Simulation summary

When Cl on O's site in Ag2Zr(SeO3)2F2 (space group Cmce) (site 8f at 0 0.24 0.92) is calculated with r2SCAN with HSE06 band edges, the number of unpaired electrons in the +1 charge state is 0.00, the number of unpaired electrons in the 0 charge state is 1 and the number of unpaired electrons in the -1 charge state is 0.00.
We ran PBE0 on the F–Ge complex (Fᵢ–Ge(Zr)) in m-ZrO₂ (remark: Ge_Zr–F_i(+2) can rearrange into a lower defect; Ge_Zr–F_i can rearrange into a lower defect; the host may rearrange around Ge_Zr–F_i(+2); F_i(+1) can rearrange into a lower defect; F_i can rearrange into a lower defect) and found that its Eb (Ge(Zr)• + Fᵢ• -> (Ge(Zr)-Fᵢ)••, positive if bound) is 0.14 eV.